crystal  space group  system  method  remark  result
Se₅S₃  P1  pressure: 2 GPa  r2SCAN+D3(BJ)  -  lowest optical phonon at the zone centre (negative if imaginary) 32.16 cm⁻¹
AlSnO3  P-31m  -  r²SCAN  -  lowest optical phonon at the zone centre (negative if imaginary) 144.2 cm⁻¹; mean electronic relative permittivity 3.728; long-wavelength refractive index (mean over directions) 1.931; birefringence (extraordinary less ordinary index) 0.237
CaS3  Aea2  -  PBEsol  -  lowest optical phonon at the zone centre (negative if imaginary) -55.29 cm⁻¹
AlB3P2Sb2  Cmm2  -  r²SCAN  -  lowest optical phonon at the zone centre (negative if imaginary) 110.8 cm⁻¹
Ba2CuAuO4  P4/mmm  -3% biaxial strain in the (100) plane  r²SCAN  -  lowest optical phonon at the zone centre (negative if imaginary) 73.45 cm⁻¹
CrNi5  Cmmm  -  HSE06  doubtful  lowest optical phonon at the zone centre (negative if imaginary) -287.1 cm⁻¹
Li₂LaGaO₄  I4̄2m  -  MACE-MPA-0 (machine-learned potential)  -  lowest optical phonon at the zone centre (negative if imaginary) 140.7 cm⁻¹
ZrAu₄  I4/m  -  r²SCAN  -  lowest optical phonon at the zone centre (negative if imaginary) 73.40 cm⁻¹
CuNiSi₄  R3̄m  -  HISS  -  lowest optical phonon at the zone centre (negative if imaginary) 85.34 cm⁻¹
TiVMo₂O₆  R3  +1.2% (0001) biaxial strain  PET-OMat-S (machine-learned potential)  -  lowest optical phonon at the zone centre (negative if imaginary) 168.2 cm⁻¹
YAsO2F2  P-4m2  -  SevenNet-0 (machine-learned potential)  -  lowest optical phonon at the zone centre (negative if imaginary) -339.9 cm⁻¹
BiTeF  P3m1  +0.8% uniaxial strain along [11-20]  LDA  doubtful: it relaxed to a cell whose proportions differ from the given one's by over 8%  lowest optical phonon at the zone centre (negative if imaginary) 103.3 cm⁻¹
BaSrAgBi  F4̄3m  under biaxial strain of +4.5% in the (111) plane, other dimensions fixed  PBEsol  -  lowest optical phonon at the zone centre (negative if imaginary) 36.53 cm⁻¹
LaScO₃ (lanthanum scandium oxide)  P6̄m2  -  PET-OMat-S+D3(BJ) (machine-learned potential)  -  lowest optical phonon at the zone centre (negative if imaginary) 100.0 cm⁻¹; mean lattice thermal conductivity at 300 K 8.691 W/(m K); lattice thermal conductivity across the c axis at 300 K 7.580 W/(m K); lattice thermal conductivity along the c axis at 300 K 10.91 W/(m K); mean lattice thermal conductivity at 300 K with a single isotope of each element 8.693 W/(m K)
LaInAl₃  I4mm  -  HSE06  -  lowest optical phonon at the zone centre (negative if imaginary) 61.44 cm⁻¹
B3 beryllium monosulfide  -  -1% (111) biaxial strain  PBEsol  -  lowest optical phonon at the zone centre (negative if imaginary) 581.6 cm⁻¹; mean lattice thermal conductivity at 300 K 200.4 W/(m K); lattice thermal conductivity across the c axis at 300 K 200.8 W/(m K); lattice thermal conductivity along the c axis at 300 K 199.6 W/(m K); mean lattice thermal conductivity at 300 K with a single isotope of each element 225.0 W/(m K)